Computed values

CdZn2Se3(010) slab (Cc), 18.4 Å film by GGA-PBEsol -> ionization potential 5.62 eV
BaAl2S4, (100)-oriented film, about 8 Å thick (on the ordered crystal's own axes) by HISS -> ionization potential 7.43 eV
perovskite LaYO3(001) slab, 5.8 Å film by WC -> ionization potential 5.04 eV
Si2GeSn(010) slab (Fmm2), 9.7 Å film, hydrogen-capped by r²SCAN -> ionization potential 4.54 eV
Ta2MoO6(001) slab (P4_2/mnm), 12.8 Å film by HSE12s+SOC (remark: doubtful: the cell isn't fully relaxed) -> ionization potential 3.84 eV
Cs2PdTeO6(11-20) slab (P-3m1), 9.6 Å film by GGA-PBEsol -> ionization potential 6.00 eV
W2SeTe3 (P2/m), 2D slab, 2 layers by TASK -> ionization potential 4.39 eV
CrPS3Te (C2/m), sheet, 2 layers by r²SCAN -> ionization potential 6.08 eV
SC16 GaAs(001) slab (Pa-3), 6.9 Å film by LDA -> ionization potential 5.45 eV [expt.: GaAs (F-43m): ionisation energy = 5.25 eV ((001) face, c(4x4) reconstruction, work function plus Fermi level position 0.4 eV)]
trirutile Li2GeF6(001) slab, 8.8 Å film by r2SCAN+rVV10 -> ionization potential 8.80 eV
LiLuTe2(11-20) slab (R-3m), 14.7 Å film by LDA -> ionization potential 5.02 eV
InAlAsSb(100) slab (Pmn2_1), 15.1 Å film by HSE12 -> ionization potential 5.43 eV
VPO5, neutral vanadium-on-P antisite defect in a sheet, 28-atom cell by HSE -> ionization potential 8.82 eV
BeHg4Te5, (010)-oriented film, about 9 Å thick (on the ordered crystal's own axes), with Se for the outermost Te by r²SCAN -> ionization potential 5.42 eV
Sn2GeSi2(110) slab (C2/m), 8.2 Å film, hydrogen-capped by vdW-DF3-opt1 -> ionization potential 4.94 eV
KZnP, (11-20) film, about 8 Å thick, with Cs for the outermost K by r²SCAN -> ionization potential 3.11 eV
SrLaCuSe3(010) slab (P2_1/m), 10.3 Å film by HISS+SOC -> ionization potential 5.81 eV
Sc2O2ClBr (Pmm2), sheet, 2 layers by HSE06+D3 (remark: doubtful) -> ionization potential 8.23 eV
CsY2TlSe4(11-20) slab (P-6m2), 8.3 Å film by HSE -> ionization potential 4.87 eV
Bi2S2Se, neutral Se vacancy defect in a sheet, 35-atom cell by r²SCAN -> ionization potential 5.63 eV
LaPtAs(110) slab (I4_1md), 7.4 Å film by HSE -> ionization potential 3.76 eV
ZnO(100) slab (Pbca), 8.2 Å film by optB86b-vdW -> ionization potential 5.66 eV [expt.: ZnO (P63mc): ionisation energy = 7.82 eV (photoemission threshold)]
SiGe(100) slab (Pmma), 7.8 Å film, hydrogen-capped by HSEsol+SOC -> ionization potential 4.89 eV
BaPb2C2O6F2 (R-3m), 2D slab, 3 layers by rVV10 -> ionization potential 5.30 eV